As$_{2}$S$_{11}$Si$_{4}$ (space group C2, #5)
functional: r2SCAN
D$_{calc}$: 1.46 g/cm^3
signed distance to the hull of all other phases (positive above): 28 meV/atom
cohesive energy of the solid: 3.91 eV per atom